Computed values

HSE06 on r2SCAN geometries run on amorphous InGaZnO4 (cooled at 270 K/ps), In atom (neighbours O at 2.16, 2.17, 2.18, 2.18 and 2.24 Å; nearest metal Ga at 2.87 Å; 2.14 Å from the defect) at an O vacancy (charge +1; the missing O was bonded to 3 In and 1 Ga; nearest metals In at 1.5 Å, In at 2.1 Å, In at 2.4 Å, Ga at 2.8 Å and In at 3.6 Å) (remark: not checked against measurements; a learned potential made the glass; this method's Ga and In couplings were 30 to 70% too small in two measured radicals; the isotropic part lacks core polarization; this form is never the stable one in HSE06) finished: isotropic ¹¹⁵In HFCC = 2098 MHz, A_min(¹¹⁵In) (hyperfine principal value of smallest magnitude) = 2025 MHz, ¹¹⁵In A-tensor principal value (middle by absolute value) = 2035 MHz, largest-magnitude principal value of the ¹¹⁵In hyperfine tensor = 2234 MHz